Calculated properties

Task: estimate the RPBE//rev-vdW-DF2 result for the reaction Sc(acac)3(g) + 6 Al(CH3)3(g) → Al3Sc(s) + 3 Al(acac)(CH3)2(g) + 4 CH3CCH(g) + 10 H2(g) (acac: acetylacetonate) (remark: this method missed its lab check, putting depositions too far uphill).
Answer: E_elec(products) − E_elec(reactants) 9.81 eV, free energy change of the reaction at 200 °C, 1 bar of each gas 3.42 eV, free energy change of the reaction at 300 °C, 1 bar of each gas 2.42 eV and free energy change of the reaction at 400 °C, 1 bar of each gas 1.40 eV

Task: estimate the RPBE//r2SCAN+rVV10 result for the reaction Ru(PhEt)(Et-chd) → C16H21Ru* + H* (by C-H scission; Ru(PhEt)(Et-chd) = (1-ethyl-1,4-cyclohexadiene)(ethylbenzene)ruthenium) on bare Pt(111) surface (1.07 nm² supercell) (remark: r2SCAN+rVV10 missed its lab check on barriers; crowded by its periodic images; its electronic state is in doubt; the adsorbed molecule has a nearly broken bond).
Answer: E_TS − E_IS, with the adsorbed state as initial state (IS) 0.93 eV

Q: What does PBEsol on HSE06 geometries give for N on O's site next to Zn on Ga's site in InGaZnO4 (P2/m) (Ga and Zn ordered in rows, charge +1, spin 1/2, on the O site with 2 Ga and 2 Zn at a mean 1.99 Å, about Cs symmetry, nucleus: In with 6 O at 2.11 to 2.21 Å, 2.97 Å from the atom with the most spin) (remark: this charge is never the stable one; the isotropic part lacks core polarization)?
A: The Fermi contact hyperfine parameter a of ¹¹⁵In is -38.5 MHz and the b(¹¹⁵In) (A∥ = a + 2b) is -0.62 MHz.

Task: estimate the rev-vdW-DF2 with HSE06 band edges result for silicon at the aluminum position in alpha-Al₂O₃ (using elemental reference phases for the atomic chemical potentials) (remark: not checked against measurements).
Answer: formation energy with the Fermi level at midgap 1.90 eV and equilibrium charge state for a mid-gap Fermi level 1 e

Q: What does r2SCAN+rVV10 give for the reaction toluidine → C7H8N* + H* (by N-H scission, opening one of the surface's Si-O bonds; toluidine = p-toluidine) on amorphous SiO₂ with 4.1 OH/nm² (1.45 nm² supercell) (remark: this method missed its lab check on barriers; one patch of a glass that a learned potential made; the slab has a lower form)?
A: The E_TS − E_IS, with the adsorbed state as initial state (IS) is 1.46 eV and the ΔE_TS (vs. separated reactants) is 0.31 eV.

Task: estimate the transition-state theory on ωB97M(2)//PBE0-D3(BJ) result for the gas-phase reaction Si5H12 + NH3 → Si(SiH3)3(NH2) + SiH4 (remark: not checked against measurements; the barrier from the reactants' complex may be much higher).
Answer: log10(k′/s⁻¹), with k′ the pseudo-first-order rate constant at 100 Pa co-reactant and 200 °C -15.8, log10(k′/s⁻¹), with k′ the pseudo-first-order rate constant at 100 Pa co-reactant and 300 °C -12.3 and log10(k′/s⁻¹), with k′ the pseudo-first-order rate constant at 100 Pa co-reactant and 400 °C -9.9

Task: estimate the CCSD(T)//ωB97X-D3(BJ) result for Cl⁻ production by DEA to gas-phase SiCl(NH₃) with Si(NH₃) as the neutral fragment (remark: not checked against measurements).
Answer: thermochemical threshold at 0 K 0.70 eV

Q: What does r2SCAN+rVV10 give for the reaction O(surface) + 2 HF(g) → 2 F(surface) + H2O(g) on initially bare amorphous HfO₂ surface after substitution of 2 F for each of 10.0 O atoms per nm² (1.20 nm² surface cell) (remark: not checked against measurements; a rebuilt layer, which a real surface needn't reach; one patch of a glass that a learned potential made; the slab may be too thin)?
A: The cumulative average reaction energy up to this coverage, starting from zero is -1.81 eV and the ΔE_r averaged over the coverage interval starting at 7.5 nm⁻² and ending at this coverage is -1.38 eV.

Q: What does r2SCAN give for near-interfacial V_O defect with one H atom added, a-SiO₂ on a-InGaZnO₄, model #2 (at a depth of 6.6 Å in amorphous InGaZnO₄ from interface 1) (remark: one site in one model; a nearby site is lower; a lower state of another sort isn't counted; a lower structure may be missing; the passivant doesn't stay bonded at the defect; binding against interstitial H probably comes from the glass's unlike sites, not an attraction; includes a wider rearrangement of the stack; its depth differs with its charge; not checked against measurements)?
A: The binding energy versus interstitial H 5.0 Å into amorphous InGaZnO₄, positive if bound, E_F at the center of the a-InGaZnO₄ band gap is 1.76 eV.

Q: What does RPBE//rev-vdW-DF2 give for *SiBr₃N(CH₃)₂ → *SiBr₂N(CH₃)₂ + *Br on t-WSi₂(112) (tetragonal phase, Si-terminated) (remark: not checked against measurements)?
A: The energy change of the surface reaction, each species adsorbed on its own is -1.50 eV.

Q: What does r2SCAN + dilute-defect thermodynamics give for a silicon antisite on the zirconium site in Zr₂Si (I4/mcm) (remark: not checked against measurements)?
A: The effective energy of formation of the defect at low temperature, stoichiometric crystal is 2.51 eV.

Task: estimate the r2SCAN+rVV10 result for the reaction [C5H6O2]H* + Hf(NMe2)4 → [C5H6O2]Hf(NMe2)3* + HNMe2 (Hf(NMe2)4 = tetrakis(dimethylamido)hafnium) at a full inhibitor layer of acetylacetone (enol) (bound by Hacac → C5H7O2* + ½ H2; 2.5 per nm²), less one molecule per cell, on bare Ru(0001) (1.57 nm² cell) (remark: an unconfirmed saddle).
Answer: reacting H-N distance at the transition state 2.04 Å, reacting Hf-O distance at the transition state 3.71 Å, reacting O-H distance at the transition state 1.00 Å and reacting Hf-N distance at the transition state 2.11 Å

Q: What does r2SCAN-D4//PBE0-D3(BJ) give for the gas-phase reaction HfCp2Me2 → HfCpMe2 + Cp (remark: not checked against measurements)?
A: The bond dissociation energy at 298 K (as an enthalpy) is 413.4 kJ mol⁻¹.

Task: estimate the r2SCAN+rVV10//rev-vdW-DF2 result for layer of Al adatoms on the (111) surface of Mo (surface cell area 1.2 nm²) (remark: not checked against measurements).
Answer: mean formation energy per adsorbate at 0.8 per nm², against Al(s) -1.51 eV, mean formation energy per adsorbate at 5.8 per nm², against Al(s) -1.43 eV, mean formation energy per adsorbate at 6.7 per nm², against Al(s) -1.40 eV, mean formation energy per adsorbate at 8.3 per nm², against Al(s) -1.31 eV, mean formation energy per adsorbate at 11.6 per nm², against Al(s) -1.13 eV and mean formation energy per adsorbate at 14.1 per nm², against Al(s) -1.03 eV

Task: estimate the r2SCAN result for an O atom (bonded to 3 In and 1 Zn; 3.03 Å from the defect) at interstitial H (charge +1; as a hydroxyl; nearest metals In at 2.5 Å, In at 2.7 Å, In at 2.7 Å, Zn at 2.8 Å and Zn at 2.9 Å) in amorphous ternary oxide containing indium and zinc in a mole ratio of 1 to 1 (remark: such values missed their lab check; a learned potential made the glass; includes a lasting rearrangement of the glass; the sign means little, as η is near 1).
Answer: oxygen-17 quadrupolar coupling C_Q -1.63 MHz and electric field gradient asymmetry parameter 0.99

Task: estimate the r2SCAN result for a complex of an indium substitutional and a carbon interstitial in c-Si (charge -1, Cs symmetry, local vibrational mode: the highest of 3).
Answer: KE(defect C)/KE(mode) 0.83, fraction of the mode's kinetic energy on a Si atom 1.78 Å from the defect's C atom (larger fraction of 2 such atoms) 0.07, fractional contribution to the mode kinetic energy from a Si neighbour 1.76 Å away from the C of the defect 0.05, fraction of the mode's kinetic energy on a Si atom 1.78 Å from the defect's C atom (smaller fraction of 2 such atoms) 0.04 and angular deviation from ⟨111⟩ of the motion of the carbon atom in the defect 13 deg

Task: estimate the ωB97M-V//r2SCAN+rVV10 result for RuO₄ on pristine rutile-type TiO₂(110) (undissociated, 0.87 molecules/nm²) (remark: not checked against measurements; depends on the slab's thickness).
Answer: ΔE_ads (negative means binding) -0.95 eV

Task: estimate the PBE0-D3(BJ)//ωB97X-D3(BJ) result for the gas-phase dissociative ionization e⁻ + HiPr-fmd → (CH3)2CHNCHNH + iPr⁺ + 2 e⁻ (parent molecule: N,N'-diisopropylformamidine).
Answer: thermochemical threshold at 0 K 10.66 eV

Q: What does scalar-relativistic ωB97M-V give for an isolated B⁰–Sc⁰ atom pair (lowest electronic state obtained, classical binary collision, repulsive part of the potential only, energy in the centre-of-mass frame) (remark: not checked against measurements)?
A: The diffusion cross section at 100 eV is 1.88 Å², the diffusion cross section at 300 eV is 1.02 Å², the diffusion cross section at 1000 eV is 0.415 Å² and the diffusion cross section at 3000 eV is 0.159 Å².

Task: estimate the r2SCAN+rVV10//rev-vdW-DF2 result for Al(CH3CH(CH2)CH3)Cp adsorbed on Al-terminated γ-TiAl(110) (remark: the same calculation in rev-vdW-DF2 missed its lab check; the slab's lower magnetic state isn't used).
Answer: formation energy relative to Al(s), CH₄(g) and H₂(g) 8.07 eV

Q: What does r2SCAN on r2SCAN+rVV10 geometries give for a surface Cu atom (bonded to 9 Cu, and to F of the adsorbate; level with the adsorbate-free surface's top heavy atom; one of 5 alike) beside reacted GeF4 (split into F3Ge (on Cu) and F (on Cu)) on pristine Cu(111) (θ = 1.14 nm⁻²) (remark: other products may be lower)?
A: The atoms-in-molecules (AIM) charge on Cu in the ground state is 0.19 e, the Bader charge on Cu in the core-hole state, including the charge of the hole is 0.68 e and the CLS_max − CLS_min for Cu 2p3/2 over like atoms (initial state) is 0.16 eV.

Q: What does r2SCAN give for antipolar orthorhombic Pbca ZrO₂ (σ = 0)?
A: The shortest pseudocubic lattice parameter is 5.045 Å, the intermediate axis length of the pseudocubic unit cell is 5.098 Å and the max(a_pc, b_pc, c_pc) is 5.270 Å.

Q: What does RPBE give for interstitial F at the coincidence interface of tetragonal MoSi2(110) with β-Si3N4(0001) (1 solute per 0.53 nm², 3:1 surface unit cell match, twist angle 29.9°, Si₃N₄ strain 3.1% and 2.8%) (remark: not checked against measurements; an idealized interface, with no sites tried inside the Si3N4)?
A: The segregation energy at the most stable site, relative to an interstitial site in bulk MoSi₂ (negative = favourable) is -4.89 eV.

Q: What does scalar-relativistic r2SCAN give for an isolated pair of neutral Mg and Lu atoms (lowest electronic state found, positive if the Lu end is positive)?
A: The dipole moment function μ(R) at R = 2 Å is 1.99 D, the dipole moment function μ(R) at R = 2.2 Å is 1.91 D, the dipole moment function μ(R) at R = 2.4 Å is 1.61 D, the dipole moment function μ(R) at R = 2.6 Å is 0.46 D, the dipole moment function μ(R) at R = 2.8 Å is 0.56 D and the dipole moment function μ(R) at R = 3 Å is 0.65 D.

Q: What does LDA on r2SCAN+rVV10 geometries give for a shorted MIM capacitor with a wurtzite Al₀.₆₇Sc₀.₃₃N(0001) dielectric and Pt(111) electrodes (8 cation planes thick, ordered alloy with zigzag chains of the rarer cation, fcc Pt strained to fit the film, abrupt single-domain model, with Si in place of all the outermost cations at its top interface, polarized away from the top interface) (remark: not checked against measurements)?
A: The Δ(E_CBM − E_F) at the top interface relative to the stoichiometric termination is -0.13 eV.

Task: estimate the detailed balance with unit sticking on optB88-vdW//rev-vdW-DF2 result for HMe-amd adsorbed on Sc/Si-terminated ScSi(010) (axes c < a < b) (HMe-amd: N,N'-dimethylacetamidine) (remark: the same calculation in rev-vdW-DF2 missed its lab check on binding energies; the program warned about an electronic state).
Answer: common logarithm of the desorption rate coefficient k_des in s⁻¹ at 200 °C -0.5, common logarithm of the desorption rate coefficient k_des in s⁻¹ at 300 °C 2.8 and common logarithm of the desorption rate coefficient k_des in s⁻¹ at 400 °C 5.1

Task: estimate the r2SCAN result for Si3Ge (P-4m2) with Ga on 2.08% of the Si sites (7.5×10²⁰ cm⁻³) (ordered alloy, periodic array of neutral dopants, site beside 2 Si and 2 Ge, at the undoped r2SCAN lattice, site symmetry mm2, no spin-orbit coupling) (remark: not checked against measurements; another form is close in energy, and other methods may prefer it).
Answer: number of valence-band holes per acceptor 1

Task: estimate the binary-encounter-Bethe (BEB) theory on Hartree-Fock orbitals with an ωB97M-V threshold result for gaseous SbH2Cl (name: chlorodihydridoantimony) (remark: not checked against measurements).
Answer: total electron ionization cross section at 70 eV 8.46 Å², total electron ionization cross section at 100 eV 7.86 Å², total electron ionization cross section at 200 eV 5.82 Å², total electron ionization cross section at 500 eV 3.23 Å² and total electron ionization cross section at 1000 eV 1.91 Å²

Q: What does a collision-limit estimate on PBE0-D3(BJ) give for the gas-phase reaction Sn(NH2)3(NMe2) → Sn(NH2)2(NMe2) + NH2 (remark: not checked against measurements)?
A: The log10(k∞,max/s⁻¹) at 200 °C is -12.3, the log10(k∞,max/s⁻¹) at 300 °C is -6.9 and the log10(k∞,max/s⁻¹) at 400 °C is -3.2.

Task: estimate the ωB97M-V//r2SCAN+rVV10 with a CCSD(T) cluster correction result for the reaction SiHCl3(g) + H* → SiHCl2* + HCl(g) (exchange with a surface group; the two bonds swap partners) at a surface Ge atom on H-passivated Ge(110) (1.36 nm² surface cell) (remark: not checked against measurements).
Answer: surface reaction barrier from the adsorbed reactant, E_act 2.55 eV, relative energy of the transition state (zero = separated reactants) 2.24 eV, backward barrier from the adsorbed products 1.89 eV and overall activation energy, largest rise from any state to a later one, with desorption included 2.55 eV

Task: estimate the rev-vdW-DF2 result for CH3N adsorbed on Si-terminated C54-TiSi2(111).
Answer: minimum bond length from adsorbed-species nitrogen to surface silicon 1.79 Å, minimum bond length from adsorbed-species nitrogen to surface titanium 2.16 Å, C-H bond length of the adsorbed species 1.10 Å and C-N bond length of the adsorbed species 1.47 Å

Q: What does r2SCAN give for oxygen at the nitrogen position in rock-salt TiN (Fm3̄m) (remark: not checked against measurements)?
A: The relaxation volume is 0.9 Å³, the formation energy sensitivity to equibiaxial tensile strain in the (001) plane, ∂E_form/∂ε is -26 meV/% and the strain derivative of the defect formation energy under uniaxial tension along [100] is -11 meV/%.